Calculated properties

HgPb3Se2Te2 (Cmmm, no. 65) by MACE-MPA-0 (machine-learned potential) => formation energy -0.37 eV atom⁻¹
Zr2WC2 (P4/mbm, no. 127) by PET-MAD-S 1.6 (machine-learned potential) => C44 97.49 GPa, Poisson's ratio ν_H in the Hill approximation 0.249, polycrystalline longitudinal sound velocity 6.108 km s⁻¹, shear sound speed (polycrystalline) 3.533 km s⁻¹, Θ_D (elastic) 495.9 K
MgHf2Pt4Zn (R-3m, no. 166), +2.4% uniaxial strain along [0001], other dimensions held by vdW-DF-cx => density of electronic states g(E) within roughly 0.2 eV on either side of the Fermi level 0.504 states/eV per atom
Ti5Al2C3 (R-3m, no. 166), -1% biaxial strain in the (11-20) plane by HSE06 => computed E_g 0.00 eV
In2CS (I-42d) by HSE06 => m_e* 0.11 m0
Na2TlNbO4 (I-42m), +2% biaxial strain in the (110) plane by HSE06 => m_e* 0.65 m0
ordered Cd0.25Hg0.75S (P-43m, no. 215) by PBEsol => Voigt–Reuss–Hill shear modulus 16.05 GPa, E_Hill 44.23 GPa, C11 71.98 GPa, C12 54.83 GPa, C44 24.38 GPa, Poisson's ratio ν_H in the Hill approximation 0.378
Pt2Sn3 (P21/m) by HSE06 => density of electronic states g(E) within roughly 0.2 eV on either side of the Fermi level 0.263 states/eV per atom
Zr3GaC (Pm-3m, no. 221) by PET-OMat-S (machine-learned potential) => lowest optical phonon frequency at Γ (imaginary shown as negative) 123.1 cm^-1
Hf4MnCu (P4/mmm, no. 123) by PET-OMat-S (machine-learned potential) => bulk elastic modulus 121 GPa
Ta2NbIr3Ga3 (Amm2, no. 38), Amm2 order with 67% unlike pairs by OFR2 (remark: doubtful: it includes the strain energy of another functional's geometry) => formation energy -0.58 eV atom⁻¹
C2H4Sb4 (Cc, no. 9), at 4.5 GPa by HLE17 (remark: doubtful: the gap is so narrow that the bands may be crossed or inverted) => computed minimum vertical band gap 0.837 eV
Pb3SnSe2Te2 (P4mm, no. 99) by r²SCAN => m_e* 0.32 m0
RuNi3 (Pm-3m, no. 221), on the lattice of RuPd3 by PBEsol => C12 35.28 GPa, C44 51.68 GPa, largest single-site spin moment (m_max) 1.781 Bohr magnetons, Poisson's ratio ν_H in the Hill approximation 0.199, polycrystalline longitudinal sound velocity 3.711 km s⁻¹, shear sound speed (polycrystalline) 2.274 km s⁻¹
Co2CuAl (P4/mmm, no. 123) by rev-vdW-DF2 => magnetization M 0.46 μ_B/atom
Mg4IrNiIn2 (P-6m2, no. 187) by vdW-DF3-opt1 => density of electronic states g(E) within roughly 0.2 eV on either side of the Fermi level 0.538 states/eV per atom
CaLaCu2Si4 (Amm2, no. 38) by PET-OMat-S (machine-learned potential) => formation energy -0.49 eV atom⁻¹
Rh3ReAs4 (Pm) by MACE-MPA-0 (machine-learned potential) => atomic volume 16.0 A^3/atom
B11 TiAu (P4/nmm, no. 129), -1% biaxial strain in the (001) plane by BEEF-vdW => density of electronic states g(E) within roughly 0.2 eV on either side of the Fermi level 0.525 states/eV per atom, mean Fermi speed 4.030 10⁵ m/s, strain energy per atom 1.575 meV per atom, mean in-plane normal stress in the tension-positive convention -1.332 GPa
Co3Ni5 (Pmm2, no. 25) by r²SCAN => magnetization M 1.15 μ_B/atom
Mn2Sn (P-62m) by PBEsol => calculated density 8.032 g/cm3, mean nearest-neighbour distance 2.654 angstrom, lattice parameter along the a axis 7.343 angstrom, cell parameter along the c axis 3.036 angstrom, average of the 9 shortest interatomic distances from the Sn site 2.700 angstrom
scandium iodide (P63/m, no. 176) by PBEsol => atomic volume 40.5 A^3/atom
HfTiSiGe (P21/m, no. 11), +2.4% biaxial strain in the (001) plane by r²SCAN => lattice parameter along the a axis 5.304 angstrom, lattice constant b 3.783 angstrom, cell parameter along the c axis 7.234 angstrom, calculated density 8.041 g/cm3, mean nearest-neighbour distance 2.602 angstrom, minimum first-shell coordination distance d_min of Si 2.442 angstrom
Hf2ZrSiO8 (P-42m, no. 111), on the lattice of Hf2ZrTiO8 by LDA => computed E_g 3.63 eV